DFT results

When CsScS2 (P63/mmc) is calculated with DD-PBE0, the computed E$_g$ (direct) is 3.840 eV.

We ran r2SCANh on LaPS (Pnma) and found that its computed E$_g$ (direct) is 1.402 eV.